First-principles data

| Crystal | Space group | Case | lab value | Theory | Result |
|---|---|---|---|---|---|
| CsAsO3 | Pna21 | - | - | r²SCAN | bulk modulus K 21 GPa |
| orthorhombic NaLiMg(O<sub>2</sub>)<sub>2</sub> | No. 74 | - | - | r2SCANh | computed minimum direct band gap 3.15 eV; crystal density 2.67 g/cm3; signed distance to the hull of all other phases (positive above) 322 meV atom⁻¹ |
| NiPtS2Br2 | P-3m1 | - | - | Boltzmann equation in r2SCAN+rVV10 | off-diagonal share of the lattice thermal conductivity at 300 K from r2SCAN Boltzmann transport 0.40 %; r2SCAN+vdW average phonon linewidth-to-frequency ratio at 300 K 0.7 % |
| monoclinic LuTiTaO<sub>6</sub>(13-1) surface | No. 14 | - | - | r²SCAN | E<sub>surf</sub> 1.23 J/m2 |
| rhombohedral MgNiO<sub>2</sub> | No. 166 | temperature: 300 | - | Boltzmann equation in PET-OMat, on a structure that the potential relaxed and DFT didn't | average phonon thermal conductivity at 300 K from Boltzmann transport with an ML potential 15.01 W/m-K; lattice thermal conductivity along the most conductive direction at 300 K from the Boltzmann transport equation with a machine-learned potential 17.35 W/m-K; phonon thermal conductivity κ<sub>ph</sub> in the direction where it is lowest, from the Boltzmann equation with an ML potential at 300 K 10.34 W/m-K; MLIP-based Boltzmann-transport lattice thermal conductivity anisotropy (highest/lowest direction) at 300 K 1.68; mean lattice contribution to the thermal conductivity at 300 K with all elements monoisotopic (Boltzmann equation, machine-learnt potential) 15.71 W/m-K; average phonon broadening relative to mode frequency at 300 K from the BTE with a machine-learning force field 1.33 % |
| orthorhombic NiB<sub>4</sub>O<sub>7</sub>(100) surface | No. 40 | - | - | r2SCAN+U | ionization energy 8.12 eV |
| tetragonal AgInSiSe<sub>4</sub>(105) surface | No. 82 | - | - | r2SCAN+rVV10 | E<sub>surf</sub> 0.49 J/m2 |
| orthorhombic Bi<sub>2</sub>SeS<sub>2</sub> | No. 62 | - | - | r²SCAN | bulk modulus K 28 GPa |
| rock-salt barium selenide | - | start: r²SCAN | smallest direct gap = 3.66 eV (NaCl structure, 2 K, at X) | G₀W₀@r2SCAN | smallest direct energy gap from single-shot GW with r²SCAN orbitals and eigenvalues 3.80 eV; smallest vertical gap minus band gap by single-shot GW on r2SCAN orbitals 0.22 eV |
| hexagonal (OF<sub>3</sub>)(PF<sub>6</sub>) | No. 173 | element: O, hole: whole | - | r2SCAN, with a whole hole | O K-edge E<sub>0</sub> (first inflection, FCH) 536.7 eV; O K-edge first-peak energy with a full core hole 537.1 eV; absorption cross-section at the first O K-edge peak with a full core hole 16.443 Mb; O K-edge XANES main peak position with a full core hole 537.1 eV |
| LaAgTi2O6 | Pc | - | - | r2SCANh | E<sub>f</sub> -3.04 eV per atom |
| Ru2GaP | P21 | - | - | DFT-LDA | modulus of rigidity 92 GPa; E 242 GPa |
| orthorhombic WTeSe | No. 62 | - | - | HSE06+D3 | computed energy gap 0.00 eV |
| CsB2PO6 | Pna21 | - | - | HSE | computed minimum direct band gap 7.16 eV; computed band gap with SOC 6.99 eV |
| orthorhombic PbW<sub>2</sub>Re<sub>2</sub>O<sub>12</sub> | No. 69 | - | - | r²SCAN | bulk modulus K 235 GPa |
| tetragonal Cu<sub>3</sub>Ag | No. 129 | - | - | r²SCAN | crystal density 9.59 g/cm3; signed distance to the hull of all other phases (positive above) 57 meV atom⁻¹; E<sub>coh</sub> per atom 3.58 eV per atom; Fermi-level density of states 0.29 per eV per atom |